Simulation summary

compound; symmetry; system; theory; remark; result; measured
Ti2P4TeSe11; P1; -; r2SCANh; -; computed electronic band gap 1.81 eV; -
Pb3CdZn2O6(OH)6; Pnc2, No. 30; -; HSE06 hybrid DFT; -; computed SOC-corrected band gap 1.60 eV; -
Nb2VO6; Pbcn; -; r2SCAN+U; -; "largest local moment 2.12 μ_B; volume magnetization μ0M 0.00 T; energetic preference for ferromagnetism over the lowest-lying alternative ordering -33.8 meV per magnetic atom"; -
Mn6Si2B; P-62m, No. 189; -; r2SCAN meta-GGA; -; "elastic shear modulus 104 GPa; Young's modulus (Y) 248 GPa"; -
PNTe; P1, No. 1; -; r2SCAN+rVV10; -; computed electronic band gap 0.00 eV; -
VMoO5F; P1, No. 1; -; r2SCAN+rVV10; -; K0 60 GPa; -
MnTcF6; P2/c; -; r2SCAN+U; -; mean atomic volume 13.7 Å3/atom; -
Bi2CrSbS6; P21/m; -; r2SCAN meta-GGA; -; mean atomic volume 23.0 Å3/atom; -
ordered Zr2Ta0.5Nb0.5N3; Pm, No. 6; -; r2SCAN meta-GGA; -; "elastic shear modulus 179 GPa; Young's modulus (Y) 444 GPa"; -
TiMoMnRu3Ga2; Cmme, No. 67; (1 0 0) facet; r2SCAN meta-GGA; -; γ_surf 2.25 J/m2; -
ZrNH; P-62m, No. 189; -; r2SCAN meta-GGA; -; total magnetic moment per atom 0.00 μB/atom; -
Ti7B3 (titanium boride); Pmn2_1, No. 31; -; r2SCAN meta-GGA; -; computed electronic band gap 0.00 eV; -
RhTaMoO7 (rhodium tantalum molybdenum oxide); P2_1, No. 4; -; r2SCAN+rVV10; -; total magnetic moment per atom 0.00 μB/atom; -
La4Tc3O10(OH)4; C2; -; HSE06 hybrid DFT; -; computed electronic band gap 2.75 eV; -
Nb2VO5; Cmcm; -; r2SCAN+U; -; mean atomic volume 11.2 Å3/atom; -
HfMnZn2; P-3m1; -; r2SCAN meta-GGA; -; "largest local moment 4.14 μ_B; volume magnetization μ0M 0.00 T; magnitude of the spin polarization at the Fermi level 0.00 %; energetic preference for ferromagnetism over the lowest-lying alternative ordering -28 meV per magnetic atom"; -
Hf2Ti2VMn6Si; P-3m1; -; r2SCAN meta-GGA; -; total magnetic moment per atom 0.69 μB/atom; -
Zr6MnRu3Al2O2; P4mm, No. 99; (1 1 3) facet; r2SCAN meta-GGA; perhaps lowered by a distortion; γ_surf 1.98 J/m2; -
LiMnSe2 (lithium manganese selenide); Fd-3m, No. 227; -; r2SCAN meta-GGA; -; E_form -1.01 eV atom⁻¹; -
Sn2NbSiS6; P1; -; r2SCAN+rVV10; -; mean atomic volume 23.6 Å3/atom; -
TiMoSe2S2; P3m1, No. 156; -; r2SCAN+rVV10; -; total magnetic moment per atom 0.00 μB/atom; -
V3PdSb3; Ama2; -; r2SCAN+rVV10; -; "largest local moment 2.27 μ_B; volume magnetization μ0M 0.00 T; magnitude of the spin polarization at the Fermi level 0.00 %; energetic preference for ferromagnetism over the lowest-lying alternative ordering -179 meV per magnetic atom"; -
Sr3AsP; R3c, No. 161; -; r2SCAN meta-GGA; -; mean atomic volume 36.0 Å3/atom; -
MoF4 (molybdenum fluoride); I4/m, No. 87; -; r2SCAN+U+rVV10; -; "ρ 4.28 g/cm³; energy relative to competing phases 10 meV per atom"; -
CuMgMnPtSe4; P-4m2, No. 115; -; r2SCAN meta-GGA; -; E_form -0.69 eV atom⁻¹; -
BaTi2O4 (barium titanium oxide); P2_1/m, No. 11; -; r2SCAN+U; -; "largest local moment 0.66 μ_B; volume magnetization μ0M 0.00 T; energetic preference for ferromagnetism over the lowest-lying alternative ordering -17 meV per magnetic atom"; -
Fe2GeSi; P21; -; r2SCAN meta-GGA; -; total magnetic moment per atom 0.00 μB/atom; FeSi0.5Ge0.5 (alloy, P213): saturation moment per atom = 0.1 μB (polycrystal, spontaneous moment)
RhVTe2; P21/m; (100) surface; r2SCAN+rVV10; -; γ_surf 0.84 J/m2; -
LaFeSiH; P4/nmm, No. 129; double counting: fixed, bands: pbesol, kelvin: 600; PBEsol+DMFT at 600 K with a fixed double counting; -; magnetic-ion character at the poorer band edge in DMFT, set to 0 if gapless or if a wide band determines the gap 0.00 %; -
NaCr2W2OF11; C2, No. 5; (0 1 0) facet; r2SCAN+U; -; γ_surf 0.85 J/m2; -
Al6WO12 (aluminum tungsten oxide); R-3, No. 148; -; HSE06 hybrid DFT; -; "HSE06 Young's modulus 417 GPa; elastic shear modulus μ at the HSE06 level 169 GPa; bulk modulus (K) 260 GPa"; -
Ba2ZnZrS5 (barium zinc zirconium sulfide); Pca2_1, No. 29; without spin polarization; r2SCAN meta-GGA; -; computed electronic band gap 0.71 eV; -